Calculated properties

[r²SCAN] Zr3Au4Ge4 [Pm]: number of 4p electrons per germanium atom in filled states = 3.1, barycentre of the filled part of the Ge 4p band referenced to the Fermi energy = -3.52 eV
[r2SCAN+U] monoclinic Sr₃CuSb₂O₉ [C2/m, monoclinic]: Cu–O nearest-neighbor distance = 1.92 Å, Sb–O nearest-neighbor distance = 1.93 Å, Sr–O nearest-neighbor distance = 2.60 Å
[r²SCAN] CeGa6 [P4/nbm]: D(EF) = 0.17 per eV per atom
[r²SCAN] triclinic Ra₂B₂O₅ [P-1, triclinic]: hole mass 20° off the ab-plane normal = 2.0 mₑ, hole effective mass mh* at 24° from [010] = 3.9 mₑ, mh at 16° to [100] = 8.6 mₑ
[HSE06] orthorhombic LiAg₂Br₂Cl [Cmc2₁, orthorhombic]: computed bandgap = 3.4 eV
[r2SCAN+U] orthorhombic CaNiPtO₄ [Imma, orthorhombic]: absolute value of eQV_zz/h at the nickel nucleus = 25.4 MHz, highest zero-field quadrupole resonance frequency of the Ni nuclei = 12.7 MHz
[r²SCAN] cubic PtCu₂Au [Fm-3m, cubic]: plasma frequency = 6.57 eV, square root of the mean-square Fermi velocity = 8.41 ×10⁵ m/s, ρ0λ product = 10.3 ×10⁻¹⁶ Ω m²
[r²SCAN] monoclinic Li₃YNp₂Se₆ [C2/m, monoclinic]: Li–Se nearest-neighbor distance = 2.83 Å, Y–Se nearest-neighbor distance = 2.87 Å, Np–Se nearest-neighbor distance = 2.93 Å
[r²SCAN] rhombohedral Sc₈Ge₃PS₄ [R-3m, rhombohedral]: bulk elastic modulus = 89 GPa
[r2SCAN+U] triclinic ZnNiP₂O₇ [P-1, triclinic]: computed bandgap = 4.3 eV
[r²SCAN] NiP [Cmc21]: ε2 at 3 eV excluding the intraband (Drude) term = 14, ε2 at 5 eV excluding the intraband (Drude) term = 12
[r²SCAN] orthorhombic NiSnS [Pca2₁, orthorhombic]: resistivity × MFP, worst axis = 264 ×10⁻¹⁶ Ω m²
[r²SCAN] α-LAH: Al–H nearest-neighbor distance = 1.61 Å, Li–H nearest-neighbor distance = 1.85 Å
[r²SCAN] trigonal BaSrPtAu [P3m1, trigonal]: D(EF) = 0.41 per eV per atom
[r²SCAN] orthorhombic Sc₂FeRu₂Rh₃B₂ [Pbam, orthorhombic]: magnetic moment per atom = 0.0 μ_B/atom [observed: Sc2FeRu2Rh3B2 (phase not stated): saturation moment per atom 0.3 μB (4 K, at 2 T)]
[r²SCAN] Fe5Co4 [I4/mmm]: abs. cross section per particle volume (small sphere in water, 400–700 nm) = 15 μm²/μm³, abs. cross section per particle volume (small sphere in water, 700–1350 nm) = 6.1 μm²/μm³